PbC4O4 (space group C2/m) was studied in r2SCAN, of the electrons alone, at long wavelengths, where its birefringence equals 0.584 and its refractive index equals 2.066. Within r2SCAN, of the electrons alone, at long wavelengths, GeCl2 (space group P-3) is found to have a birefringence of 0.377 and a refractive index of 2.040. Within HSE06, of the electrons alone, at long wavelengths, NaLuTi2O6 (space group R3) is found to have a birefringence of 0.176 and a refractive index of 2.031. Within r2SCAN, of the electrons alone, at long wavelengths, RbNaZn2P2 (space group Pmma) is found to have a birefringence of 0.806 and a refractive index of 2.707.